Simulation summary

- Li2MgSiTe4 (space group I-4), gap: HSE06, wavelength: 248, thickness: 500: an independent-particle absorption spectrum (r2SCAN, shifted to HSE06's gap) calculated offset of the absorption edge above Eg 0.33 eV, RI at 248 nm 2.82, Δn at 248 nm 0.080
- Y₂W₃O₁₂ (space group P1̄), gap: HSE06, wavelength: 420, thickness: 500: an independent-particle absorption spectrum (r2SCAN, shifted to HSE06's gap) calculated offset of the absorption edge above Eg 0.13 eV, RI at 420 nm 1.91, Δn at 420 nm 0.063
- cinnabar-type CdTe: an independent-particle absorption spectrum (r2SCAN, shifted to HSE06+D3's gap) calculated offset of the absorption edge above Eg 0.39 eV
- Mg₂AsI₆Br (space group P3̄): an independent-particle absorption spectrum (r2SCAN, shifted to HSE06's gap) calculated offset of the absorption edge above Eg 0.09 eV, Δn at 589 nm 0.160, RI at 589 nm 2.02
- LaZn2NbN4 (space group I-42m): an independent-particle absorption spectrum (r2SCAN, shifted to HSE06's gap) calculated offset of the absorption edge above Eg 1.06 eV, Δn at 589 nm 0.105, RI at 589 nm 2.82
- SiF₂ (space group Cmcm): an independent-particle absorption spectrum (r2SCAN, shifted to HSE06's gap) calculated offset of the absorption edge above Eg 0.01 eV, Δn at 589 nm 0.842, RI at 589 nm 1.76
- Dy₉S₈F₁₁ (space group C2/m): an independent-particle absorption spectrum (r2SCAN+rVV10, shifted to HSE06's gap) (remark: 4f levels left out) calculated offset of the absorption edge above Eg 0.44 eV, Δn at 589 nm 0.233, RI at 589 nm 2.36
- FrH (space group P63/mmc): an independent-particle absorption spectrum (r2SCAN, shifted to HSE06's gap) calculated offset of the absorption edge above Eg 0.18 eV, Δn at 589 nm 0.019, RI at 589 nm 1.73
- Cd₂AsI (space group P3m1): an independent-particle absorption spectrum (r2SCAN+rVV10, shifted to HSE06's gap) calculated offset of the absorption edge above Eg 0.01 eV, Δn at 589 nm 0.212, RI at 589 nm 2.76
- PtGaIrSiS2 (space group P21), gap: own, wavelength: 248, thickness: 500: an independent-particle absorption spectrum (r2SCAN, shifted to HSE06's gap) calculated offset of the absorption edge above Eg 0.08 eV, RI at 248 nm 3.03, Δn at 248 nm 1.054
- Ba₂CuO₃ (space group Cmcm): r2SCAN+U calculated offset of the absorption edge above Eg 0.01 eV, Δn at 589 nm 1.424, RI at 589 nm 2.47
- 2H-ZnS, gap: G0W0, wavelength: 193, thickness: 500: an independent-particle absorption spectrum (r2SCAN, shifted to G0W0's gap) calculated offset of the absorption edge above Eg 0.03 eV, RI at 193 nm 3.23, Δn at 193 nm 0.024 [expt.: ZnS (F-43m): refractive index 2.26 (infrared ATR material); ZnS (wurtzite, P63mc): size of the birefringence 0.004 (single crystal, at 1400 nm)]
- Dy2S3 (space group Pnma), gap: G0W0, wavelength: 589, thickness: 500: an independent-particle absorption spectrum (r2SCAN, shifted to G0W0's gap) (remark: 4f levels left out) calculated offset of the absorption edge above Eg 0.55 eV, RI at 589 nm 2.73, Δn at 589 nm 0.054
- Gd₂Ni₂O₇ (space group Fd3̄m), gap: HSE06, wavelength: 589, thickness: 500: an independent-particle absorption spectrum (r2SCAN, shifted to HSE06's gap) calculated offset of the absorption edge above Eg 0.07 eV, RI at 589 nm 4.25, Δn at 589 nm 0.021
- AlBO₃ (space group P2₁/c), gap: HSE06, wavelength: 455, thickness: 500: an independent-particle absorption spectrum (r2SCAN, shifted to HSE06's gap) calculated offset of the absorption edge above Eg 0.62 eV, RI at 455 nm 1.71, Δn at 455 nm 0.024
- Zn₃Sn₄O₇ (space group Cmc2₁): an independent-particle absorption spectrum (r2SCAN, shifted to HSE06's gap) calculated offset of the absorption edge above Eg 0.19 eV, Δn at 589 nm 0.010, RI at 589 nm 2.32
- Cu₆Ge₂HI₇ (space group P3m1): an independent-particle absorption spectrum (r2SCAN, shifted to HSE06's gap) calculated offset of the absorption edge above Eg 0.14 eV, Δn at 589 nm 0.013, RI at 589 nm 2.61
- CaYNbVO6 (space group Pc), gap: own, wavelength: 589, thickness: 30: r2SCAN+U calculated offset of the absorption edge above Eg 0.03 eV, calculated Kane energy EP of the lowest direct interband transition 0.14 eV, RI at 589 nm 0.62, Δn at 589 nm 0.616
- Na₄CaBi₂ (space group R3̄m): an independent-particle absorption spectrum (r2SCAN, shifted to HSE06+D3's gap) calculated offset of the absorption edge above Eg 0.27 eV
- NbOF (space group P6₃mc): an independent-particle absorption spectrum (r2SCAN+rVV10, shifted to HSE06's gap) calculated offset of the absorption edge above Eg 0.00 eV, Δn at 589 nm 2.203, RI at 589 nm 3.64
- Zn₂Ge₃Te₅ (space group R3m): an independent-particle absorption spectrum (r2SCAN, shifted to HSE06's gap) calculated offset of the absorption edge above Eg 0.13 eV, Δn at 589 nm 0.724, RI at 589 nm 5.69
- ZnGa₄Se₅ (space group Cmcm): an independent-particle absorption spectrum (r2SCAN, shifted to HSE06's gap) calculated offset of the absorption edge above Eg 0.20 eV, Δn at 589 nm 0.021, RI at 589 nm 2.87
- Ta₂O₃Cl₃ (space group Amm2), gap: G0W0, wavelength: 428, thickness: 500: an independent-particle absorption spectrum (r2SCAN, shifted to G0W0's gap) calculated offset of the absorption edge above Eg 0.69 eV, RI at 428 nm 2.01, Δn at 428 nm 0.272
- TeSeO₄ (space group Cc), gap: HSE06, wavelength: 589, thickness: 500: an independent-particle absorption spectrum (r2SCAN+rVV10, shifted to HSE06's gap) calculated offset of the absorption edge above Eg 0.14 eV, RI at 589 nm 2.17, Δn at 589 nm 0.294
- LiLuMg₁₈Se₁₆S₄ (space group P4/mmm): an independent-particle absorption spectrum (r2SCAN, shifted to G0W0's gap) calculated offset of the absorption edge above Eg 0.67 eV, Δn at 589 nm 0.000, RI at 589 nm 2.36
- Bi₈TiF₆ (space group P2₁/m), gap: HSE06, wavelength: 193, thickness: 500: an independent-particle absorption spectrum (r2SCAN, shifted to HSE06's gap) calculated offset of the absorption edge above Eg 0.38 eV, RI at 193 nm 0.94, Δn at 193 nm 0.262
- LiPdCrO₄ (space group P4₁22), gap: HSE06, wavelength: 589, thickness: 200: an independent-particle absorption spectrum (r2SCAN+U, shifted to HSE06's gap) calculated offset of the absorption edge above Eg 0.15 eV, RI at 589 nm 2.57, Δn at 589 nm 0.054
- orthorhombic InS (space group Pnnm): an independent-particle absorption spectrum (r2SCAN, shifted to HSE06's gap) calculated offset of the absorption edge above Eg 0.64 eV, Δn at 589 nm 0.558, RI at 589 nm 3.26
- Na4HgP2 (space group R-3m): an independent-particle absorption spectrum (r2SCAN, shifted to HSE06+D3's gap) calculated offset of the absorption edge above Eg 0.61 eV